## otherwise H-covered Si(001)-2×1 with rebonded SB steps, reaction Si2H6(g) → SiH3* + SiH3* (dissociative adsorption) at the two atoms of the upper terrace's last dimer (bare Si and bare Si), 4.73 nm² cell
transition-state theory on rev-vdW-DF2//r2SCAN+rVV10 results
remark: r2SCAN+rVV10 missed its lab check on barriers
log10 of the rate of crossing the barrier in s⁻¹ (from the gas at 1 Torr, per free site, 400 °C): 0.2
log10 of the rate of crossing the barrier in s⁻¹ (from the gas at 1 Torr, per free site, 600 °C): 0.6
log10 of the rate of crossing the barrier in s⁻¹ (from the gas at 1 Torr, per free site, 800 °C): 0.8
log10 of the rate of crossing the barrier in s⁻¹ (from the gas at 1 Torr, per free site, 1000 °C): 1.0
log10 of the rate constant of crossing the barrier in s⁻¹ (from the adsorbed state, 400 °C): 9.0
log10 of the rate constant of crossing the barrier in s⁻¹ (from the adsorbed state, 600 °C): 9.7

## α-cristobalite SiO2(101) with single silanols (one OH per surface Si) at 4.9 per nm², reaction OH* + aniline → NHPh* + H2O (surface group's replacement), A = 1.63 nm² per surface cell
transition-state theory on ωB97M-V//r2SCAN+rVV10 with a CCSD(T) cluster correction results
remark: not checked against measurements
log10 of the rate of crossing the barrier in s⁻¹ (from the gas at 1 Torr, per free site, 100 °C): -15.1
log10 of the rate of crossing the barrier in s⁻¹ (from the gas at 1 Torr, per free site, 200 °C): -12.0
log10 of the rate of crossing the barrier in s⁻¹ (from the gas at 1 Torr, per free site, 300 °C): -10.0
log10 of the rate of crossing the barrier in s⁻¹ (from the gas at 1 Torr, per free site, 400 °C): -8.5
log10 of the rate constant of crossing the barrier in s⁻¹ (from the adsorbed state, 100 °C): -12.4
log10 of the rate constant of crossing the barrier in s⁻¹ (from the adsorbed state, 200 °C): -7.2